a-SiO₂ with 4.1 surface OH sites per nm², band of the antisymmetric Si-O stretch of OH bonded to Si (mixed with the Si-O stretch of O bonded to Hf and Si; 2 modes per cell) at the reacting site before the step O-H* + (O)2Hf(NEtMe)2* → (O)3Hf(NEtMe)* + HNEtMe (earlier: Hf(NEtMe)4 binds at O-H and loses NEtMe as HNEtMe, then the grafted group loses NEtMe as HNEtMe to another O-H), computational cell 1.5 nm² in area by DFT (PBEsol) (remark: such values missed their lab check in r2SCAN+rVV10; one small patch, and a learned potential made the glass) → ω_harm (intensity-weighted mean) 1012 cm⁻¹
bare Ru(0001) surface, band of the umbrella of CH3 bonded to Al and Ru (one mode per cell) at the reacting site after the step AlMe3 → AlMe2* + Me*, computational cell 1.0 nm² in area by rev-vdW-DF2 (remark: such values missed their lab check in r2SCAN+rVV10; the product may have lower forms) → ν̃_harm 1172 cm⁻¹
NH₂/H-terminated Si(100)-(2×1) (one of each per dimer, all NH₂ on the same side of the dimer row), band of the antisymmetric C-H stretch of CH3 bonded to N (the higher in wavenumber of 2 such; 3 modes per cell) at the reacting site after the step N-H* + Hf(NEtMe)4 → N-Hf(NEtMe)3* + HNEtMe, computational cell 1.2 nm² in area by DFT (PBEsol) (remark: the product may have lower forms) → ω_harm (intensity-weighted mean) 2988 cm⁻¹
β-Si₃N₄(0001) surface terminated with 6.0 NH₂ and 6.0 NH per nm², band of the N-H stretch of weakly hydrogen-bonded NH bonded to two Si (one mode per cell) at the reacting site after the step N-H* + MoCl5 → N-MoCl4* + HCl, computational cell 1.5 nm² in area by r2SCAN+rVV10 (remark: such values missed their lab check in r2SCAN+rVV10; other bonds also changed, which the equation doesn't show; the product may have lower forms) → ν̃_harm 3474 cm⁻¹, harmonic frequency with H replaced by D 2539 cm⁻¹